DFT (r2SCAN) gives a neutral Nb vacancy (V_Nb) (site 2 of 2) in HfNb2TiO8 (space group Pm) (24 atoms/cell) a mean radial shift ⟨Δr⟩ of the defect's first neighbours (negative if inward) of 0.483 angstrom and a maximum host-atom displacement of 2.885 angstrom.
DFT (LDA) gives Ni2PTe2 (space group P63/mmc) an electronic density of states near the Fermi level (within about 0.2 eV) of 0.563 states/eV per atom.